Computed values

Holes in TeO2 [Fdd2] was studied in HSE06 with spin–orbit coupling, where its S (600 K, doping 1e+18 cm⁻³) equals 799 μV/K, its S (600 K, doping 1e+19 cm⁻³) equals 600 μV/K, its S (600 K, doping 1e+20 cm⁻³) equals 402 μV/K and its S (600 K, doping 1e+21 cm⁻³) equals 206 μV/K.
Within HSE06 with spin–orbit coupling, conduction electrons in Mg6PdO8 [Fm-3m] is found to have a S (600 K, doping 1e+18 cm⁻³) of -652 μV/K, a S (600 K, doping 1e+19 cm⁻³) of -454 μV/K, a S (600 K, doping 1e+20 cm⁻³) of -260 μV/K and a S (600 K, doping 1e+21 cm⁻³) of -97 μV/K.
Within HSE06 with spin–orbit coupling, holes in La11Y5O24 [C2] is found to have a S (600 K, doping 1e+18 cm⁻³) of 699 μV/K, a S (600 K, doping 1e+19 cm⁻³) of 501 μV/K, a S (600 K, doping 1e+20 cm⁻³) of 307 μV/K and a S (600 K, doping 1e+21 cm⁻³) of 134 μV/K.
Conduction electrons in CaCu2S2 [P-3m1] was studied in r²SCAN with spin–orbit coupling, where its S (600 K, doping 1e+18 cm⁻³) equals -398 μV/K, its S (600 K, doping 1e+19 cm⁻³) equals -210 μV/K and its S (600 K, doping 1e+20 cm⁻³) equals -90 μV/K.
Holes in In2AlF9 [P321] was studied in r²SCAN with spin–orbit coupling, where its S (600 K, doping 1e+18 cm⁻³) equals 856 μV/K, its S (600 K, doping 1e+19 cm⁻³) equals 657 μV/K, its S (600 K, doping 1e+20 cm⁻³) equals 459 μV/K and its S (600 K, doping 1e+21 cm⁻³) equals 260 μV/K.
Within hybrid DFT (HSE06), electrons in CsPrS2 [R-3m] is found to have a S (600 K, doping 1e+18 cm⁻³) of -610 μV/K, a S (600 K, doping 1e+19 cm⁻³) of -412 μV/K, a S (600 K, doping 1e+20 cm⁻³) of -221 μV/K and a S (600 K, doping 1e+21 cm⁻³) of -73 μV/K.
Within HSE06 with spin–orbit coupling, conduction electrons in Zn3In2Te6 [R3] is found to have a S (600 K, doping 1e+18 cm⁻³) of -364 μV/K, a S (600 K, doping 1e+19 cm⁻³) of -190 μV/K, a S (600 K, doping 1e+20 cm⁻³) of -133 μV/K and a S (600 K, doping 1e+21 cm⁻³) of -81 μV/K.
Holes in marcasite-type OsTe2 was studied in HSE06 with spin–orbit coupling, where its S (600 K, doping 1e+18 cm⁻³) equals 562 μV/K, its S (600 K, doping 1e+19 cm⁻³) equals 366 μV/K, its S (600 K, doping 1e+20 cm⁻³) equals 192 μV/K and its S (600 K, doping 1e+21 cm⁻³) equals 100 μV/K.
Electrons in Ba4Bi2O [I4/mmm] was studied in HSE06 with spin–orbit coupling, where its S (600 K, doping 1e+18 cm⁻³) equals -385 μV/K, its S (600 K, doping 1e+19 cm⁻³) equals -218 μV/K and its S (600 K, doping 1e+20 cm⁻³) equals -84 μV/K.
Conduction electrons in CaZnAsF [P4/nmm] was studied in HSE06 with spin–orbit coupling, where its S (600 K, doping 1e+18 cm⁻³) equals -533 μV/K, its S (600 K, doping 1e+19 cm⁻³) equals -342 μV/K, its S (600 K, doping 1e+20 cm⁻³) equals -184 μV/K and its S (600 K, doping 1e+21 cm⁻³) equals -62 μV/K.
Conduction electrons in ZnSeO4 [Cmcm] was studied in r²SCAN with spin–orbit coupling, where its S (600 K, doping 1e+18 cm⁻³) equals -464 μV/K, its S (600 K, doping 1e+19 cm⁻³) equals -270 μV/K and its S (600 K, doping 1e+20 cm⁻³) equals -104 μV/K.
Electrons in Ga4Sb3As [I-42m] was studied in HSE06 with spin–orbit coupling, where its S (600 K, doping 1e+18 cm⁻³) equals -416 μV/K, its S (600 K, doping 1e+19 cm⁻³) equals -233 μV/K and its S (600 K, doping 1e+20 cm⁻³) equals -104 μV/K.
Holes in SnTaO3 [C2] was studied in HSE06 with spin–orbit coupling, where its S (600 K, doping 1e+18 cm⁻³) equals -62 μV/K, its S (600 K, doping 1e+19 cm⁻³) equals 21 μV/K, its S (600 K, doping 1e+20 cm⁻³) equals 102 μV/K and its S (600 K, doping 1e+21 cm⁻³) equals 48 μV/K.
Within r²SCAN with spin–orbit coupling, holes in ZnHfN2 [I41/amd] is found to have a S (600 K, doping 1e+18 cm⁻³) of 656 μV/K, a S (600 K, doping 1e+19 cm⁻³) of 458 μV/K, a S (600 K, doping 1e+20 cm⁻³) of 264 μV/K and a S (600 K, doping 1e+21 cm⁻³) of 95 μV/K.
Electrons in Cs2NaAl3F12 [R-3m] was studied in HSE06 with spin–orbit coupling, where its S (600 K, doping 1e+18 cm⁻³) equals -492 μV/K, its S (600 K, doping 1e+19 cm⁻³) equals -296 μV/K and its S (600 K, doping 1e+20 cm⁻³) equals -122 μV/K.
Within HSE06 with spin–orbit coupling, holes in Y2ZrO5 [Pnma] is found to have a S (600 K, doping 1e+18 cm⁻³) of 681 μV/K, a S (600 K, doping 1e+19 cm⁻³) of 484 μV/K, a S (600 K, doping 1e+20 cm⁻³) of 295 μV/K and a S (600 K, doping 1e+21 cm⁻³) of 140 μV/K.
Within HSE06 with spin–orbit coupling, electrons in WMoS4 [Cmm2] is found to have a S (600 K, doping 1e+18 cm⁻³) of -687 μV/K, a S (600 K, doping 1e+19 cm⁻³) of -489 μV/K, a S (600 K, doping 1e+20 cm⁻³) of -295 μV/K and a S (600 K, doping 1e+21 cm⁻³) of -122 μV/K.
Conduction electrons in yavapaiite-type BaGe(PO4)2 [C2/m] was studied in r²SCAN with spin–orbit coupling, where its S (600 K, doping 1e+18 cm⁻³) equals -551 μV/K, its S (600 K, doping 1e+19 cm⁻³) equals -355 μV/K, its S (600 K, doping 1e+20 cm⁻³) equals -184 μV/K and its S (600 K, doping 1e+21 cm⁻³) equals -93 μV/K.
Within r²SCAN with spin–orbit coupling, conduction electrons in Al2Te5 [C2/m] (remark: The undoped crystal's own electrons and holes change the coefficient by 10 μV/K or more up to 10¹⁸ per cm³ at 900 K, and the second set's often at heavier doping and lower temperature too. Those values hang on the gap, and on giving electrons and holes the same relaxation time. r2SCAN usually makes a gap too narrow. HSE06 gives these bands a gap of 1.38 eV) is found to have a S (600 K, doping 1e+18 cm⁻³) of -546 μV/K, a S (600 K, doping 1e+19 cm⁻³) of -350 μV/K, a S (600 K, doping 1e+20 cm⁻³) of -175 μV/K and a S (600 K, doping 1e+21 cm⁻³) of -81 μV/K.
Within r²SCAN with spin–orbit coupling, holes in ordered Mg0.5Hg0.5S [P3m1] (remark: The undoped crystal's own electrons and holes change the coefficient by 10 μV/K or more up to 10¹⁸ per cm³ at 900 K, and the second set's often at heavier doping and lower temperature too. Those values hang on the gap, and on giving electrons and holes the same relaxation time. r2SCAN usually makes a gap too narrow. HSE06 gives these bands a gap of 1.72 eV) is found to have a S (600 K, doping 1e+18 cm⁻³) of 681 μV/K, a S (600 K, doping 1e+19 cm⁻³) of 483 μV/K, a S (600 K, doping 1e+20 cm⁻³) of 288 μV/K and a S (600 K, doping 1e+21 cm⁻³) of 107 μV/K.
Conduction electrons in IrAsS [Pca21] was studied in r²SCAN with spin–orbit coupling, where its S (600 K, doping 1e+18 cm⁻³) equals -528 μV/K, its S (600 K, doping 1e+19 cm⁻³) equals -332 μV/K, its S (600 K, doping 1e+20 cm⁻³) equals -152 μV/K and its S (600 K, doping 1e+21 cm⁻³) equals -63 μV/K.
Within HSE06 with spin–orbit coupling, holes in SbAsS3 [Pnma] is found to have a S (600 K, doping 1e+18 cm⁻³) of 704 μV/K, a S (600 K, doping 1e+19 cm⁻³) of 506 μV/K, a S (600 K, doping 1e+20 cm⁻³) of 311 μV/K and a S (600 K, doping 1e+21 cm⁻³) of 128 μV/K.
Conduction electrons in Cu2CdSnSe3S [Cm] was studied in r²SCAN with spin–orbit coupling (remark: The undoped crystal's own electrons and holes change the coefficient by 10 μV/K or more up to 10¹⁸ per cm³ at 300 K, up to 10¹⁹ at 600 K and up to 10¹⁹ at 900 K, and the second set's often at heavier doping and lower temperature too. Those values hang on the gap, and on giving electrons and holes the same relaxation time. r2SCAN usually makes a gap too narrow. HSE06 gives these bands a gap of 0.71 eV), where its S (600 K, doping 1e+18 cm⁻³) equals -75 μV/K, its S (600 K, doping 1e+19 cm⁻³) equals -96 μV/K and its S (600 K, doping 1e+20 cm⁻³) equals -66 μV/K.
Within HSE06 with spin–orbit coupling, conduction electrons in BaMg2Si2O7 [C2/c] is found to have a S (600 K, doping 1e+18 cm⁻³) of -474 μV/K, a S (600 K, doping 1e+19 cm⁻³) of -280 μV/K and a S (600 K, doping 1e+20 cm⁻³) of -111 μV/K.